DFT results

Crystal	Symmetry	System	Functional	Result
Zr₃AlC₂ MAX phase	-	scandium-for-zirconium substitution (ScZr) (3-fold site), Sc doping level: 16.7%	r2SCAN+SOC	density of states N(E) averaged over approximately EF ± 0.4 eV 0.345 states/eV per atom
orthorhombic SrCa₂Zn₂	Cmmm	(100) facet, 4.4 Å thin film	HSE06 hybrid DFT	density of states N(E) averaged over approximately EF ± 0.2 eV 0.665 states/eV per atom
hexagonal V₄AgGaC₂	P6̄m2	-	MACE-MPA-0 (machine-learned potential)	single-crystal elastic constant C44 72.88 GPa; polycrystalline Poisson's ratio ν (Hill average) 0.288; longitudinal wave velocity of the polycrystalline aggregate 6.112 km s⁻¹; polycrystalline shear wave velocity 3.336 km s⁻¹; ΘD (elastic) 477.5 K
triclinic Sr₂B₂S₅	P1	-	r2SCAN meta-GGA	unit-cell parameter a 5.656 Å; b 6.086 Å; lattice parameter c 7.966 Å